Simulation summary

[r²SCAN] FeCo5Ga4 (P4/mmm), +1.6% biaxial strain in the (100) plane, other dimensions held (remark: doubtful): magnetization M = 0.54 μB per atom
[r²SCAN] tetragonal Fe1 Ni1 Pt6 (P4/mmm, #123), biaxially strained by +4.5% in the (001) plane, cell otherwise fixed: magnetization M = 0.26 μB per atom
[LDA] orthorhombic Fe2 Ni5 Pt1 (Cmmm, #65), +1.5% equibiaxial strain in (001): magnetization M = 1.15 μB per atom
[HSEsol] Gd2B3C2 (Cmmm), +1.5% uniaxial strain along [001], other dimensions held: magnetization M = 2.06 μB per atom
[r²SCAN] trigonal ordered MoTaS1.5Te2.5 (P3m1, #156): magnetization M = 0.12 μB per atom
[PBE+U] tetragonal Ca2 Ge2 Mn1 O7 (P-42_1m, #113): magnetization M = 0.00 μB per atom
[r²SCAN] TlCoCl3 (P63/mmc), spins parallel: magnetization M = 0.60 μB per atom
[mTASK] tetragonal Mg1 Mn1 Se2 (P-4m2, #115), +2% equibiaxial strain in (001): magnetization M = 1.25 μB per atom
[WC] tetragonal Al4 Co1 Nb1 Ni2 (P4/mmm, #123): magnetization M = 0.11 μB per atom
[r2SCANh] tetragonal Li2 Mn1 Se4 Si1 (I-42m, #121), +0.75% equibiaxial strain in (001): magnetization M = 0.62 μB per atom
[LDA] cubic Co1 Li1 Mg1 Pb1 (F-43m, #216), in the LiMgPtPb lattice: magnetization M = 0.18 μB per atom
[TASK] trigonal Cl6 Cr1 Rb1 V1 (P-31c, #163): magnetization M = 0.67 μB per atom
[HSE] orthorhombic Cu3 O4 Sn1 (Pmm2, #25): magnetization M = 0.13 μB per atom
[vdW-DF2] rhombohedral Fe9 Hf2 Sc1 (R-3m, #166), ε_[0001] = -1.5%, uniaxial: magnetization M = 0.92 μB per atom
[HSE] tetragonal Fe5 Ni1 Pt4 (P4/mmm, #123), ε_[001] = +1.5%, uniaxial (remark: doubtful: the cell isn't fully relaxed): magnetization M = 1.91 μB per atom
[SOGGA] NaCuCoTeSe (P3m1): magnetization M = 0.34 μB per atom